{"formula": "otherwise H-terminated Si(110)", "case": "reaction Br* + H* → HBr(g) (recombinative desorption) at two top atoms that surface each other across a trough (Ge-Br and Ge-H), surface supercell of 1.25 nm²", "xc": "RPBE//r²SCAN+rVV10", "remark": "not checked against measurements", "energy of reaction to the separated products [eV]": 1.96}
{"formula": "scission of chemisorbed SiHCH3 into adsorbed CH3 and adsorbed SiH on CsCl-type RuSi(110) with Ru/Si termination", "xc": "RPBE//rev-vdW-DF2", "forward activation barrier from the adsorbed reactant [eV]": 1.13}